Simulation summary

- Al₆Si₅ in R-3c, #167: r2SCAN enthalpy of formation 0.14 eV/atom